Calculations on Fe2OI4 (space group C2/m) with r2SCAN+rVV10 yield a ρ of 4.29 g/cm^3, a formation energy ΔEcp relative to the most competing phases of 74 meV atom⁻¹ and an E_coh per atom of 3.20 eV per atom.